| Crystal | Symmetry | System | Theory | Remark | Result |
|---|---|---|---|---|---|
| manganese cobalt arsenide (MnCoAs4) | P2/m, no. 10 | - | LDA | - | net magnetic moment 0.1 μB/atom |
| InGa2Bi3 | P3m1 | - | PBEsol | - | formation energy 0.1 eV/atom |
| SnGeS2 | P4/mmm, no. 123 | - | MACE-MPA-0 (machine-learned potential) | - | elastic constant C44 14.22 GPa; Poisson's ratio (Hill average) 0.327; longitudinal speed of sound in a polycrystal 4.662 km/s; transverse speed of sound in a polycrystal 2.364 km/s; elastic Debye temperature 278.5 K |
| scandium gallium oxide (ScGaO3) | P6_3/mmc, no. 194 | biaxial ε∥ = +1.2%, (11-20) plane | LDA | - | volume 11 Å³/atom |
| AuSn3 | I4/mmm | - | PW91 | doubtful | mean Fermi velocity 10.24 10⁵ m/s |
| Ta-Nb-Pb compound Ta3Nb3Pb2 | Pmm2, no. 25 | - | TPSS | doubtful: it includes the strain energy of another functional's geometry | formation energy 0.2 eV/atom |
| Mn-Fe-Ni compound MnFe2Ni3 | P4/mmm, no. 123 | - | PET-OMat-S (machine-learned potential) | - | elastic constant C44 117.5 GPa |
| CeB3C3 | R3m | - | PBEsol | - | density 5.254 g/cm³; mean distance to the nearest neighbour 1.667 Å; lattice constant a 6.023 Å; lattice constant c 6.295 Å; mean distance from the Ce site to its 6 nearest neighbours 2.589 Å |